Computed values

Q: What does HSE06 ΔSCF on r2SCAN+rVV10 geometries give for a surface C atom (bonded to 3 H, and to N of the adsorbate; 2.4 Å above the adsorbate-free surface's top heavy atom) beside reacted NF3 (split into CH3F2N (with CH3 from the slab, with no bond to the surface) and F (on Si)) on amorphous SiO2 with 4.1 Si-CH3 per nm² (coverage 0.69 per nm²) (remark: its lab check passed, but had no case like this; one small patch, and a learned potential made the glass; other products may be lower)?
A: The core-level C 1s binding energy (from the vacuum level of the adsorbate-free surface, calibrated to one measured line) is 291.97 eV.